Calculated properties

HSE06 hybrid DFT predicts that the (001) TiGaAl surface in I4<sub>1</sub>/amd (6.0 Å film) has a density of states N(E) averaged over approximately E<sub>F</sub> ± 0.2 eV of 0.387 states/eV per atom.

HSE06 hybrid DFT gives V<sub>4</sub>C<sub>2</sub>PS in P-6m2 a calculated E<sub>g</sub> of 0.00 eV.

r2SCAN meta-GGA predicts that the (10-10) surface of CoGa2Al6 in P-62m (5.9 Å film) has a vacuum work function of 4.43 eV.

r2SCAN meta-GGA gives Y2Sc2Cu4O4TeSe3 in I4mm a formation energy per atom of -2.07 eV per atom.

r2SCAN meta-GGA gives the (010) Cu<sub>2</sub>SiS<sub>3</sub> surface in Fdd2 (11.0 Å film) an E<sub>vac</sub> − E<sub>VBM</sub> of 5.41 eV.

DFT-LDA gives TaNb2MoAs4 in P1 (remark: doubtful: it includes the strain energy of another functional's geometry) a formation energy per atom of -0.59 eV per atom.

MACE-MPA-0 (machine-learned potential) gives indium-site scandium in Mg<sub>2</sub>AgInTe<sub>4</sub> in I-42m (1 in 5) an energy of substitution of -1.41 eV.

r2SCAN meta-GGA gives tin-site gallium in Pd<sub>6</sub>SnTe<sub>2</sub> in Cm (1 in 4) a density of states N(E) averaged over approximately E<sub>F</sub> ± 0.4 eV of 0.414 states/eV per atom.